First-principles data

Task: estimate the DFT-PBEsol result for PtTe2 (space group P-3m1) (-1% biaxial strain in the (10-10) plane).
Answer: density of states within about 0.2 eV of the Fermi energy 0.392 states/eV per atom, avg. Fermi velocity vF 5.667 10⁵ m/s, strain energy Es 1.755 meV per atom and mean in-plane stress (negative in compression) -1.175 GPa

Q: What does DFT-PBE give for wurtzite ZnSe (space group P63mc) (+2.4% biaxial strain in the (10-10) plane, other dimensions held)?
A: The lowest zone-center optical phonon frequency (negative if imaginary) is 54.01 1/cm.

Q: What does Tersoff (force field) give for cubic GaAs (+2% biaxial strain in the (110) plane)?
A: The strain energy Es is 7.697 meV per atom and the mean in-plane stress (negative in compression) is 2.705 GPa.

Q: What does DFT-PBEsol give for HfZrSi2O8 (space group P-4m2)?
A: The volume per atom is 11 Å³ per atom.